First-principles data

OH on the Si-terminated (110) surface of Mo3Si precovered with 11.8 O/nm² (surface cell area 1.35 nm²) was studied in rev-vdW-DF2 (remark: the surface itself rearranges; the layer has a lower arrangement that the search missed), where its net Bader charge on the adsorbate equals -0.78 e, its work function change on adsorption equals -0.29 eV and its highest harmonic wavenumber of the adsorbate equals 3753 cm-1. C adsorbed on the Si-terminated (112) surface of tetragonal WSi2 with 4.8 preadsorbed Cl atoms per nm² (surface cell area 1.24 nm²) was studied in rev-vdW-DF2, where its net Bader charge on the adsorbate equals -1.91 e, its work function change on adsorption equals 0.00 eV and its highest harmonic wavenumber of the adsorbate equals 800 cm-1. Within rev-vdW-DF2, atomic Cl adsorbed on Ni-terminated δ-Ni2Si(100) (axes b < a < c) precovered with 15.3 Si per nm² (1.05 nm² cell) is found to have a net Bader charge on the adsorbate of -0.74 e, a work function change on adsorption of 0.24 eV and a highest harmonic wavenumber of the adsorbate of 292 cm-1. atomic O adsorbed on Ru(10-15) precovered with 1.8 (Cp) per nm² (1.69 nm² cell) was studied in rev-vdW-DF2, where its net Bader charge on the adsorbate equals -0.86 e, its work function change on adsorption equals 0.11 eV and its highest harmonic wavenumber of the adsorbate equals 541 cm-1.